First-principles data

Compound & Case & Method & Remark & Result \\
\hline
Mg-substituted polar orthorhombic HfO$_2$ with Mg on 6.25% of cation sites and 3.12% of the O sites vacant to compensate it & (111) film, equibiaxial strain -2%, one SQS realization, cell contents Hf$_{30}$Mg$_2$O$_{62}$ & DFT-r2SCAN & not checked against measurements & mean static permittivity (at fixed strain) 20.6; static permittivity normal to the film (at fixed strain) 22.6; mean optical permittivity 4.57; static permittivity along the long axis a (at fixed strain) 17.9; static permittivity along b (at fixed strain) 21.0; static permittivity along the polar axis c (at fixed strain) 22.8 \\
polar orthorhombic (Pca21) HfO2 with Mg on 3.12% of the cation sites, compensating vacancies on 1.56% of the O sites and uncompensated vacancies on 1.56% of the O sites & stress-free, one quasi-random Hf31MgO62 cell & r2SCAN+rVV10 & not checked against measurements & mean static permittivity (at fixed strain) 20.9; mean optical permittivity 4.82; static permittivity along the long axis a (at fixed strain) 18.4; static permittivity along b (at fixed strain) 22.3; static permittivity along the polar axis c (at fixed strain) 21.9 \\
polar orthorhombic (Pca21) Hf0.5Zr0.5O2 with Tm on 12.5% of the cation sites and compensating vacancies on 3.12% of the O sites & stress-free, one quasi-random Hf14Zr14Tm4O62 cell & DFT-PBEsol & - & mean static permittivity (at fixed strain) 25.7; static permittivity along the long axis a (at fixed strain) 21.5; static permittivity along b (at fixed strain) 25.8; static permittivity along the polar axis c (at fixed strain) 29.7 \\
monoclinic (P21/c) HfO2 with Al on 9.38% of the cation sites and P on 9.38% of the cation sites & stress-free, one quasi-random Hf26Al3P3O64 cell & DFT-HSE06 & - & mean static permittivity (at fixed strain) 17.2; lowest principal static permittivity (at fixed strain) 14.2; middle principal static permittivity (at fixed strain) 16.3; highest principal static permittivity (at fixed strain) 21.0 \\
cation-codoped polar orthorhombic Hf$_{0.5}$Zr$_{0.5}$O$_2$ containing Sc (9.38% of cation sites) and P (9.38% of cation sites) & relaxed lattice parameters and positions (zero stress), one Hf$_{13}$Zr$_{13}$Sc$_3$P$_3$O$_{64}$ SQS, no configurational averaging & DFT (LDA) & - & mean static permittivity (at fixed strain) 24.1; static permittivity along the long axis a (at fixed strain) 19.8; static permittivity along b (at fixed strain) 25.5; static permittivity along the polar axis c (at fixed strain) 26.9 \\
16-formula-unit rock-salt MgO supercell with 2 Zr_Mg and 4 Li_Mg & lowest-energy arrangement found, stress-free, space group C2/m, pseudocubic axes with a ≤ b ≤ c, single domain at 0 K, clamped strain & DFT-PBEsol & the same calculation in r2SCAN+rVV10 missed its lab check; r2SCAN+rVV10 misses the rise in permittivity seen in real (Be,Mg)O films & mean static permittivity 14.3; static permittivity along a 14.5; static permittivity along b 14.2; static permittivity along c 14.2 \\
anatase polymorph of TiO$_2$ with 1 Er and 1 Ta incorporated substitutionally at Ti sites for every 16 formula units & space group P1, lowest-energy configuration sampled, fully relaxed at zero pressure, a ≤ b in the parent anatase frame, single domain, strain held fixed, 0 K & DFT (LDA) & the same calculation in r2SCAN+rVV10 missed its lab check; the cell is polar, so this may be a frozen ferroelectric's response & mean static permittivity 48.2; static permittivity along a 60.5; static permittivity along b 57.5; static permittivity along c 26.6 \\
t-ZrO$_2$:Tb (P42/nmc) with 12.5% Tb on the cation sublattice and 3.12% charge-compensating V_O on the O sublattice & relaxed lattice parameters and positions (zero stress), one Zr$_{28}$Tb$_4$O$_{62}$ SQS, no configurational averaging & DFT-r2SCAN & the same calculation in r2SCAN+rVV10 missed its lab check; the tetragonal cell is distorted, and is tetragonal only on average & mean static permittivity (at fixed strain) 36.1; lowest principal static permittivity (at fixed strain) 30.0; middle principal static permittivity (at fixed strain) 35.4; highest principal static permittivity (at fixed strain) 42.8 \\
cation-codoped polar orthorhombic Hf$_{0.5}$Zr$_{0.5}$O$_2$ containing Sr (6.25% of cation sites) and W (6.25% of cation sites) & relaxed lattice parameters and positions (zero stress), one Hf$_{14}$Zr$_{14}$Sr$_2$W$_2$O$_{64}$ SQS, no configurational averaging & DFT-r2SCAN & - & mean static permittivity (at fixed strain) 27.2; static permittivity along the long axis a (at fixed strain) 22.2; static permittivity along b (at fixed strain) 30.2; static permittivity along the polar axis c (at fixed strain) 29.1 \\
monoclinic (P21/c) ZrO$_2$ with La on 3.12% and Sc on 3.12% of cation sites and compensating vacancies on 1.56% of O sites & relaxed lattice parameters and positions (zero stress), one Zr$_{30}$LaScO$_{63}$ SQS, no configurational averaging & DFT-HSE06 & - & mean static permittivity (at fixed strain) 19.7; lowest principal static permittivity (at fixed strain) 16.9; middle principal static permittivity (at fixed strain) 20.5; highest principal static permittivity (at fixed strain) 21.7 \\
periodic (111) heterostructure of alternating B1-phase MgO and BeO layers & period of 4 + 2 cation planes, relaxed to zero stress, P21/m, pseudocubic frame with a ≤ b ≤ c, mechanically clamped single-domain response at 0 K & DFT (LDA) & not checked against measurements; r2SCAN+rVV10 misses the rise in permittivity seen in real (Be,Mg)O films & mean static permittivity 8.77; static permittivity normal to the layers 7.89; static permittivity along a 7.90; static permittivity along b 7.90; static permittivity along c 10.5 \\